Calculated properties

1. amorphous indium gallium zinc oxide with an atomic ratio of In:Ga:Zn = 1:1:2, O atom (bonded to 2 Ga and 1 Zn; 2.60 Å from the defect) at interstitial H (charge -1; as H on metal; nearest metals Zn at 1.8 Å, In at 1.9 Å, Zn at 2.9 Å, Ga at 3.0 Å and Zn at 3.2 Å): HSE06 on r2SCAN geometries (remark: such values missed their lab check; a learned potential made the glass; usually not the lowest form at this charge) ¹⁷O quadrupolar coupling constant C_Q 5.71 MHz
2. amorphous In-Ga-O with In:Ga = 3:1, O atom (bonded to 2 In and 2 Ga; 3.09 Å from the defect) at an O vacancy holding one H (charge +1; as H on metal; the missing O was bonded to 3 In and 1 Ga; nearest metals Ga at 1.7 Å, In at 2.2 Å, In at 2.5 Å, Ga at 3.3 Å and In at 3.4 Å): HSE06 on r2SCAN geometries (remark: such values missed their lab check; a learned potential made the glass; the sign means little, as η is near 1) ¹⁷O quadrupolar coupling constant C_Q -2.86 MHz
3. amorphous In-Ga-O with In:Ga = 2:1, O atom (bonded to 4 In; 2.34 Å from the defect) at interstitial H (charge -1; as a hydroxyl; nearest metals Ga at 2.4 Å, In at 2.6 Å, In at 2.6 Å, Ga at 2.8 Å and In at 2.9 Å): LAK on r2SCAN geometries (remark: such values missed their lab check; a learned potential made the glass; metals trap two of the electrons, and in HSE06 such forms are almost never as stable as charge +1) ¹⁷O quadrupolar coupling constant C_Q 1.74 MHz
4. amorphous indium gallium zinc oxide with an atomic ratio of In:Ga:Zn = 2:1:1, O atom (bonded to 3 In and 1 Zn; 3.40 Å from the defect) at an O vacancy (charge +2; the missing O was bonded to 1 In, 1 Ga and 2 Zn; nearest metals Zn at 1.9 Å, In at 2.4 Å, Zn at 2.8 Å, Ga at 2.8 Å and Ga at 3.6 Å): LAK on r2SCAN geometries (remark: such values missed their lab check; a learned potential made the glass; includes a lasting rearrangement of the glass) ¹⁷O quadrupolar coupling constant C_Q 2.09 MHz
5. amorphous In-Ga oxide (In:Ga = 1:2), O atom (bonded to 1 In and 2 Ga; 3.06 Å from the defect) at an O vacancy holding two H (charge +2; as one H on metal and a hydroxyl; the missing O was bonded to 4 Ga; nearest metals Ga at 1.8 Å, Ga at 2.0 Å, Ga at 2.2 Å, Ga at 2.2 Å and Ga at 3.3 Å): r2SCAN meta-GGA (remark: such values missed their lab check; a learned potential made the glass) ¹⁷O quadrupolar coupling constant C_Q 5.50 MHz, quadrupole asymmetry parameter η 0.21
6. amorphous indium gallium zinc oxide with an atomic ratio of In:Ga:Zn = 1:2:1, O atom (of a hydroxyl; neighbours Ga at 2.03 Å (which has 5 O), Ga at 2.05 Å (5 O), Zn at 2.22 Å (5 O); H at 0.981 Å; 0.98 Å from the defect) at interstitial H (charge +1; as a hydroxyl; nearest metals Ga at 2.4 Å, Ga at 2.4 Å, Zn at 2.4 Å, Ga at 2.7 Å and Zn at 2.9 Å): HSE06 on r2SCAN geometries (remark: such values missed their lab check; a learned potential made the glass) ¹⁷O quadrupolar coupling constant C_Q -5.17 MHz, quadrupole asymmetry parameter η 0.77
7. InGaZnO4 with an amorphous structure, O atom (bonded to 3 In and 1 Zn; 2.62 Å from the defect) at an O vacancy holding two H (charge 0; as two H on metals; the missing O was bonded to 3 In and 1 Ga; nearest metals Ga at 1.7 Å, In at 2.1 Å, In at 2.3 Å, In at 2.6 Å and Zn at 3.4 Å): LAK on r2SCAN geometries (remark: such values missed their lab check; a learned potential made the glass; the sign means little, as η is near 1) ¹⁷O quadrupolar coupling constant C_Q -1.64 MHz
8. amorphous indium gallium zinc oxide with an atomic ratio of In:Ga:Zn = 3:2:1, O atom (bonded to 1 In, 2 Ga and 1 Zn at 1.89 to 2.24 Å), undefected host, quenched structure no. 2: r2SCAN with semicore states (remark: such values missed their lab check; a learned potential made the glass) ¹⁷O quadrupolar coupling constant C_Q -1.85 MHz
9. amorphous In-Zn oxide (In:Zn = 1:1), O atom (bonded to 3 In; 3.77 Å from the defect) at an O vacancy (charge 0; the missing O was bonded to 4 In; nearest metals In at 1.7 Å, In at 2.2 Å, In at 2.3 Å, In at 2.6 Å and Zn at 3.1 Å): r2SCAN meta-GGA (remark: such values missed their lab check; a learned potential made the glass; includes a lasting rearrangement of the glass) ¹⁷O quadrupolar coupling constant C_Q 5.47 MHz, quadrupole asymmetry parameter η 0.26
10. amorphous Ga-Zn-O with Ga:Zn = 5:1, O atom (neighbours Ga at 1.82 Å (which has 4 O), Ga at 1.87 Å (4 O), Zn at 1.93 Å (4 O); 3.18 Å from the defect) at an O vacancy holding two H (charge 0; as two H on metals; the missing O was bonded to 3 Ga; nearest metals Ga at 1.6 Å, Ga at 2.0 Å, Ga at 2.1 Å, Ga at 3.5 Å and Ga at 3.5 Å): r2SCAN meta-GGA (remark: such values missed their lab check; a learned potential made the glass) ¹⁷O quadrupolar coupling constant C_Q 5.92 MHz, quadrupole asymmetry parameter η 0.32
11. amorphous indium gallium zinc oxide with an atomic ratio of In:Ga:Zn = 4:2:3, O atom (bonded to 4 In; 2.84 Å from the defect) at interstitial H (charge +1; as a hydroxyl; nearest metals Zn at 2.2 Å, Zn at 2.6 Å, In at 2.6 Å, In at 2.7 Å and In at 2.8 Å): HSE06 on r2SCAN geometries (remark: such values missed their lab check; a learned potential made the glass) ¹⁷O quadrupolar coupling constant C_Q -2.08 MHz
12. amorphous In-Ga-Zn oxide (In:Ga:Zn = 4:1:1), O atom (bonded to 3 In and 1 Zn; 3.45 Å from the defect) at an O vacancy (charge 0; the missing O was bonded to 2 In, 1 Ga and 1 Zn; nearest metals Ga at 1.3 Å, In at 2.0 Å, In at 2.4 Å, Zn at 2.5 Å and In at 3.5 Å): HSE06 on r2SCAN geometries (remark: such values missed their lab check; a learned potential made the glass) ¹⁷O quadrupolar coupling constant C_Q 1.70 MHz
13. amorphous In-Ga-Zn oxide (In:Ga:Zn = 5:1:6), O atom (bonded to 2 In and 1 Zn at 1.96 to 2.12 Å), defect-free, quenched sample 3: LAK on r2SCAN geometries (remark: such values missed their lab check; a learned potential made the glass) ¹⁷O quadrupolar coupling constant C_Q 5.01 MHz
14. amorphous indium gallium zinc oxide with an atomic ratio of In:Ga:Zn = 3:1:2, O atom (neighbours In at 2.08 Å (which has 4 O), In at 2.17 Å (5 O), In at 2.33 Å (6 O), In at 2.35 Å (5 O); 2.71 Å from the defect) at an O vacancy holding one H (charge +1; as H on metal; the missing O was bonded to 3 In and 1 Ga; nearest metals In at 2.0 Å, In at 2.2 Å, In at 2.3 Å, Ga at 2.8 Å and Zn at 3.2 Å): LAK on r2SCAN geometries (remark: such values missed their lab check; a learned potential made the glass) ¹⁷O quadrupolar coupling constant C_Q 4.61 MHz, quadrupole asymmetry parameter η 0.30
15. amorphous In-Zn-O with In:Zn = 5:1, O atom (bonded to 3 In; 3.63 Å from the defect) at an O vacancy (charge 0; the missing O was bonded to 3 In and 1 Zn; nearest metals In at 1.8 Å, Zn at 2.4 Å, In at 2.6 Å, In at 2.7 Å and In at 3.0 Å): r2SCAN meta-GGA (remark: such values missed their lab check; a learned potential made the glass; it may ionize in a larger cell) ¹⁷O quadrupolar coupling constant C_Q 5.00 MHz, quadrupole asymmetry parameter η 0.49
16. amorphous indium gallium zinc oxide with an atomic ratio of In:Ga:Zn = 10:1:1, O atom (bonded to 2 In and 1 Ga at 1.90 to 2.17 Å), undefected host, quenched structure no. 2: LAK on r2SCAN geometries (remark: such values missed their lab check; a learned potential made the glass) ¹⁷O quadrupolar coupling constant C_Q 4.16 MHz